{"formula": "wurtzite GaN", "sg": "P63mc", "case": "Mg on Ga's site next to Mn on Ga's site", "xc": "r2SCAN", "pair binding energy for Mg_{Ga} (q = -1) + Mn_{Ga} (q = +2) → (Mg_{Ga}-Mn_{Ga}) (q = +1) (positive means attraction) [eV]": 1.02, "pair binding energy for Mg_{Ga} (q = -1) + Mn_{Ga} (q = +1) → (Mg_{Ga}-Mn_{Ga}) (q = 0) (positive means attraction) [eV]": 0.61, "pair binding energy for Mg_{Ga} (q = -1) + Mn_{Ga} (q = 0) → (Mg_{Ga}-Mn_{Ga}) (q = -1) (positive means attraction) [eV]": 0.17, "pair binding energy for Mg_{Ga} (q = -1) + Mn_{Ga} (q = -1) → (Mg_{Ga}-Mn_{Ga}) (q = -2) (positive means attraction) [eV]": -0.47}